First-principles data

rev-vdW-DF2//r2SCAN+rVV10 gives the reaction Ru(dmbd)(CO)3 → Ru(dmbd)(CO)2* + CO (Ru(dmbd)(CO)3 = tricarbonyl(2,3-dimethylbutadiene)ruthenium) at a full inhibitor layer of bis(dimethylamino)dimethylsilane (bound by SiMe2(NMe2)2 + H* → SiC4H12N* + C2H7N; 0.7 per nm²) on SiOCH model surface of methylated a-SiO2 (2.8 Si-CH3/nm², 1.4 OH/nm²) (1.45 nm² periodic slab model) (remark: not checked against measurements; from a constrained structure, not a true saddle; one patch of a glass that a learned potential made; the constraint may raise the top; the slab may have a lower form; the true top may be higher) a transition-state energy relative to the separated reactants of 2.41 eV, an activation energy E_a referenced to the adsorbed state of 2.95 eV and a TS energy on the inhibited surface relative to that on the uninhibited surface, each at its best site of 1.43 eV.
rev-vdW-DF2//r2SCAN+rVV10 gives the reaction MoO2Cl2 → MoO2Cl* + Cl* at a full inhibitor layer of ethanol (bound by EtOH → C2H5O* + ½ H2; 5.9 per nm²), less one molecule per cell, on bare Mo(110) (1.54 nm² cell) (remark: not checked against measurements; an unconfirmed saddle; the reference layer relaxed to a lower form) a transition-state energy relative to the separated reactants of -3.82 eV and an activation energy E_a referenced to the adsorbed state of -0.01 eV.
r2SCAN+rVV10 predicts that the reaction [C4H10O3P]H* + HfCp(NMe2)3 → [C4H10O3P]Hf(C5H5)(NMe2)2* + HNMe2 (HfCp(NMe2)3 = (cyclopentadienyl)tris(dimethylamido)hafnium) at a full inhibitor layer of butylphosphonic acid (bound by BuPO3H2 → PC4H10O3* + ½ H2; 5.4 per nm²) on pristine W(110) (1.48 nm² periodic slab model) (remark: not checked against measurements; from a constrained structure, not a true saddle) has a transition-state energy relative to the separated reactants of 5.51 eV and an activation energy E_a referenced to the adsorbed state of 6.20 eV.
optB88-vdW//r2SCAN+rVV10 predicts that the reaction [C6H6N]* + Mo(NtBu)2(NMe2)2 → NMe2* + [C6H6N]Mo(NtBu)2(NMe2) (Mo(NtBu)2(NMe2)2 = bis(tert-butylimido)bis(dimethylamido)molybdenum) at a full inhibitor layer of aniline (bound by aniline + OH* → C6H6N* + H2O; 4.5 per nm²) on amorphous Al2O3 surface with an OH density of 7.2 nm⁻² (1.11 nm² periodic slab model) (remark: not checked against measurements; a higher saddle may lie on the way; a surface atom is drawn up, over an unknown barrier; an inhibitor lifts off the surface, over an unknown barrier; from a constrained structure, not a true saddle; includes a rearrangement of the surface; one patch of a glass that a learned potential made; the slab has a lower form; the top may be a constrained point on the way into the layer) has a transition-state energy relative to the separated reactants of 2.04 eV.
PBE0-D3(BJ) on r2SCAN+rVV10 geometries predicts that the reaction Ta-O + H2O → Ta-OH + H-O of one molecule with one Ta-O bond in amorphous Ta2O5 (at one 1.92 Å bond picked for a low product, with the attacked Ta bonded to 6 O, and the leaving O to 2 Ta at an angle of 143° to the bond) (remark: barely checked against measurements; a learned potential made the glass; probably about 0.2 eV too low, to judge by coupled cluster on molecules; the search is unsure in glasses with a metal; the attacked bond doesn't fully break) has an E(TS) − E(free molecule) − E(empty glass) of 0.39 eV.
optB88-vdW//r2SCAN+rVV10 gives the reaction [C2H3O2]* + Hf(NEtMe)4 → NEtMe* + [C2H3O2]Hf(NEtMe)3* (Hf(NEtMe)4 = tetrakis(ethylmethylamido)hafnium) at a full inhibitor layer of acetic acid (bound by AcOH + OH* → C2H3O2* + H2O; 6.7 per nm²), less one molecule per cell, on amorphous HfO2 surface with an OH density of 6.7 nm⁻² (1.19 nm² periodic slab model) (remark: not checked against measurements; an unconfirmed saddle; one patch of a glass that a learned potential made) a transition-state energy relative to the separated reactants of 0.70 eV.
optB88-vdW//r2SCAN+rVV10 predicts that the reaction Ru(EtCp)2 → C14H17Ru* + H* (by C-H scission, and then H2O leaves to the gas; Ru(EtCp)2 = bis(ethylcyclopentadienyl)ruthenium) at a full inhibitor layer of aniline (bound by aniline + OH* → C6H6N* + H2O; 4.2 per nm²), less one molecule per cell, on OH-covered Cu2O(100) (5.6 bridging OH per nm²), a model for native Cu oxide (1.43 nm² periodic slab model) (remark: not checked against measurements; an unconfirmed saddle) has a transition-state energy relative to the separated reactants of 0.50 eV, an activation energy E_a referenced to the adsorbed state of 1.50 eV and a TS energy on the inhibited surface relative to that on the uninhibited surface, each at its best site of 0.01 eV.
rev-vdW-DF2 on r2SCAN+rVV10 geometries gives the reaction Si-CH3 + NH3 → Si-NH2 + CH4 of one molecule with one Si-CH3 bond in a-SiCN:H (39 at.% H, Si36N22C28H54) (one bond chosen for a low TS, 1.86 Å long, coordination 2 N + 2 C at the attacked Si and 3 H + 1 Si at the leaving C, angles to the bond at that C 110°, 111°, 112°) (remark: barely checked against measurements; the glass is a bond-switching model; probably about 0.2 eV too low, to judge by coupled cluster on molecules) an E(TS) − E(free molecule) − E(empty glass) of 1.65 eV and a reaction barrier measured from the molecule's most stable state beside the bond of 1.99 eV.
optB88-vdW//r2SCAN+rVV10 predicts that the reaction Ru(tmm)(CO)3 → Ru(tmm)(CO)2* + CO* (Ru(tmm)(CO)3 = tricarbonyl(trimethylenemethane)ruthenium) at a full inhibitor layer of N,N-dimethylaniline (bound by PhNMe2 → C8H10N* + ½ H2; 2.2 per nm²), less one molecule per cell, on TiN(100) (clean surface) (1.78 nm² periodic slab model) (remark: not checked against measurements; its electronic state is in doubt) has a transition-state energy relative to the separated reactants of -0.75 eV, an activation energy E_a referenced to the adsorbed state of 0.38 eV, a TS energy on the inhibited surface relative to that on the uninhibited surface, each at its best site of -0.18 eV and a final-state energy with products adsorbed, relative to reactants at infinite separation of -0.90 eV.
rev-vdW-DF2 on r2SCAN+rVV10 geometries gives the reaction Si-N + NH3 → Si-NH2 + H-N of one molecule with one Si-N bond in glassy Hf2Si2O5N2 (lowest-lying among such bonds considered) (remark: barely checked against measurements; a learned potential made the glass; probably about 0.2 eV too low, to judge by coupled cluster on molecules; the search is unsure in glasses with a metal; a higher saddle may lie on the way) an E(TS) − E(free molecule) − E(empty glass) of -0.01 eV.
optB88-vdW//r2SCAN+rVV10 gives the reaction HfCp(NMe2)3 → C11H22HfN3* + H* (by C-H scission; HfCp(NMe2)3 = (cyclopentadienyl)tris(dimethylamido)hafnium) at a full inhibitor layer of CF3COOH (bound by CF3COOH → C2O2F3* + ½ H2; 6.3 per nm²) on pristine Ru(0001) (1.57 nm² periodic slab model) (remark: not checked against measurements; from a constrained structure, not a true saddle; the inhibitors move aside, over an unknown barrier) a transition-state energy relative to the separated reactants of 4.43 eV and a TS energy on the inhibited surface relative to that on the uninhibited surface, each at its best site of 6.61 eV.
optB88-vdW//r2SCAN+rVV10 gives the reaction HfCl4 → HfCl3* + Cl* at a full inhibitor layer of bis(dimethylamino)dimethylsilane (bound by SiMe2(NMe2)2 → SiC6H17N2* + ½ H2; 0.7 per nm²) on pristine Co(0001) (1.47 nm² periodic slab model) (remark: not checked against measurements) a transition-state energy relative to the separated reactants of -1.88 eV, an activation energy E_a referenced to the adsorbed state of 0.22 eV, a TS energy on the inhibited surface relative to that on the uninhibited surface, each at its best site of -0.13 eV and a final-state energy with products adsorbed, relative to reactants at infinite separation of -2.17 eV.
optB88-vdW//r2SCAN+rVV10 gives the reaction Mo(CO)6 → Mo(CO)5* + CO at a full inhibitor layer of butanal (bound by butanal → C4H8O*; 0.9 per nm²) on amorphous Si3N4 with 4.3 NH2 and 4.3 NH per nm² (1.16 nm² cell) (remark: not checked against measurements; its edge-sharing tetrahedra may be unusually reactive; one patch of a glass that a learned potential made; the slab has a lower form) a transition-state energy relative to the separated reactants of 0.35 eV, an activation energy E_a referenced to the adsorbed state of 1.10 eV, a TS energy on the inhibited surface relative to that on the uninhibited surface, each at its best site of -0.08 eV, a final-state energy with products adsorbed, relative to reactants at infinite separation of -0.27 eV and a net reaction energy with reactants and products at infinite separation of -0.07 eV.
rev-vdW-DF2 on r2SCAN+rVV10 geometries predicts that the reaction Y-O + H2O → Y-OH + H-O of one molecule with one Y-O bond in glassy Y2Si2O7 (one reaction site selected for a low transition state, bond length 2.32 Å, 8 O on the attacked Y, 1 Si and 2 Y on the leaving O, angles to that bond at O of 100° and 163°) (remark: barely checked against measurements; a learned potential made the glass; other bonds change too; probably about 0.2 eV too low, to judge by coupled cluster on molecules; the search is unsure in glasses with a metal; the attacked bond doesn't fully break) has an E(TS) − E(free molecule) − E(empty glass) of -0.87 eV and a reaction barrier measured from the molecule's most stable state beside the bond of 0.65 eV.
r2SCAN+rVV10 gives the reaction [C4H9O3P]H* + Ru(EtCp)2 → [C4H9O3P]Ru(EtCp)* + EtCpH (Ru(EtCp)2 = bis(ethylcyclopentadienyl)ruthenium) at a full inhibitor layer of butylphosphonic acid (bound by BuPO3H2 + H* → PC4H10O3* + H2; 5.1 per nm²) on Si(100) (2×1) reconstructed surface with every dimer atom capped by one H (1.18 nm² periodic slab model) (remark: not checked against measurements; from a constrained structure, not a true saddle) a transition-state energy relative to the separated reactants of 6.05 eV and an activation energy E_a referenced to the adsorbed state of 6.67 eV.
r2SCAN+rVV10 predicts that the reaction butanal → C4H7O* + H* (by C-H scission) on bare C54-TiSi2(001) (1.57 nm² cell) (remark: this method missed its lab check on barriers; other bonds change too; the slab has a lower form) has a transition-state energy relative to the separated reactants of -1.64 eV.
rev-vdW-DF2 on r2SCAN+rVV10 geometries gives the reaction Si-N + H2O → Si-OH + H-N of one molecule with one Si-N bond in hydrogenated amorphous silicon nitride (SiN:H) with 20% H (modelled as Si44N62H26) (at one 1.76 Å bond picked as typical, with the attacked Si bonded to 4 N, and the leaving N to 3 Si at angles of 120° and 122° to the bond) (remark: barely checked against measurements; the glass is a bond-switching model; probably about 0.2 eV too low, to judge by coupled cluster on molecules; the attacked bond doesn't fully break) an E(TS) − E(free molecule) − E(empty glass) of 1.89 eV and a reaction barrier measured from the molecule's most stable state beside the bond of 2.09 eV.
rev-vdW-DF2 on r2SCAN+rVV10 geometries predicts that the reaction Si-OH + HCl → Si-Cl + H2O of one molecule with one Si-OH bond in amorphous SiO2 with one OH group to six Si (modelled as Si36O75H6) (at one 1.62 Å bond picked as typical, with the attacked Si bonded to 4 O, and the leaving O to 1 H and 1 Si at an angle of 114° to the bond) (remark: barely checked against measurements; the glass is a bond-switching model; probably about 0.2 eV too low, to judge by coupled cluster on molecules; the highest of 2 saddles) has an E(TS) − E(free molecule) − E(empty glass) of 0.88 eV and a reaction barrier measured from the molecule's most stable state beside the bond of 1.33 eV.
rev-vdW-DF2//r2SCAN+rVV10 predicts that the reaction [C2H3O2]* + MoCl5 → Cl* + [C2H3O2]MoCl4* at a full inhibitor layer of acetic acid (bound by AcOH → C2H3O2* + ½ H2; 6.7 per nm²), less one molecule per cell, on pristine Cu(111) (1.48 nm² periodic slab model) (remark: not checked against measurements; from a constrained structure, not a true saddle; the top may be a constrained point on the way into the layer) has a transition-state energy relative to the separated reactants of -0.50 eV.
PBE0-D3(BJ) on r2SCAN+rVV10 geometries gives the reaction Si-O + H2O → Si-OH + H-O of one molecule with one Si-O bond in amorphous SiOₓ with x = 1.75 (modelled as Si40O70) (at one 1.63 Å bond picked as typical, with the attacked Si bonded to 4 O, and the leaving O to 2 Si at an angle of 139° to the bond) (remark: barely checked against measurements; the glass is a bond-switching model; probably about 0.2 eV too low, to judge by coupled cluster on molecules; the highest of 2 saddles; a higher saddle may lie on the way) an E(TS) − E(free molecule) − E(empty glass) of 1.55 eV and a reaction barrier measured from the molecule's most stable state beside the bond of 2.07 eV.
r2SCAN+rVV10 gives the reaction Si-CH3 + H2 → Si-H + CH4 of one molecule with one Si-CH3 bond in carbon-doped oxide (SiCOH) with two CH3 for every three Si (amorphous Si27C18O45H54 model) (one typical bond, r = 1.84 Å, θ(Si–C–X) = 110°/110°/111°, nearest neighbors of attacked Si: 3 O and 1 C, of leaving C: 3 H and 1 Si) (remark: barely checked against measurements; the glass is a bond-switching model; other bonds change too; probably about 0.2 eV too low, to judge by coupled cluster on molecules) an E(TS) − E(free molecule) − E(empty glass) of 2.95 eV and a reaction barrier measured from the molecule's most stable state beside the bond of 3.07 eV.